Simulation summary

CuTe(001) [Pmmn] on TiAlN2(001) [P4/mmm] [rock salt (100)]; r²SCAN+rVV10; work of separation 1.25 J/m²; shortest distance across 2.91 Å; contact potential 3.06 eV